DFT results

* Sb2C6AsF9 (space group Pm): r2SCAN+rVV10 bulk modulus 49 GPa
* Ba2Ir2Pt2B (space group Imm2): DFT (r2SCAN) bulk modulus 118 GPa
* GaNbTe (space group I4/mmm): DFT (r2SCAN) bulk modulus 43 GPa
* CeInGaH (space group P3m1): DFT (r2SCAN) bulk modulus 62 GPa